cubic ordered In₀.₂₅Al₀.₇₅As (P4̄3m, cubic), P atom occupying an In lattice site, an ordered alloy by r2SCAN with HSE06 band edges (remark: such peaks were too low in GaN) → photoluminescence peak energy for radiative recombination of a valence-band hole with the defect in charge state 0 1.05 eV
HfZrO4 (Pc), S on O's site, on the O site with 2 Hf + 1 Zr neighbours at a mean 2.11 Å, net spin 0 μB at charge +4 and 1 μB at charge +3, in a metastable form at charge +4 by DD-r2SCAN (remark: it has rearranged away from the named sites; one charge is never the lowest (negative U); such barriers missed their lab check, and real ones can be far lower) → classical electron trapping barrier from configuration-coordinate potential energy curves, defect charge +4 before capture 2.08 eV, Marcus barrier for electron capture in charge state +4 0.54 eV
Ga7AlAs8 (F-43m), interstitial Si, an ordered alloy, with the pure elements as reservoirs by rev-vdW-DF2 with HSE06 band edges (remark: a lower state may be missing; not checked against measurements) → formation energy for EF in the middle of the band gap 3.56 eV, favoured charge state with the Fermi energy at the middle of the band gap 2 e
amorphous oxide of In and Zn in the atomic ratio 1:3, Zn atom (with a share of the trapped electrons; neighbours O at 1.95, 2.02 and 2.12 Å; nearest metal Zn at 2.48 Å; 1.62 Å from the defect) at an O vacancy (charge 0; the missing O was bonded to 4 Zn; nearest metals Zn at 1.6 Å, Zn at 1.8 Å, Zn at 1.9 Å, Zn at 2.1 Å and Zn at 3.5 Å) by HSE06 ΔSCF on r2SCAN geometries (remark: not checked against measurements; a learned potential made the glass) → Zn 2p XPS binding energy shift vs. the mean over Zn atoms in the defect-free film 0.15 eV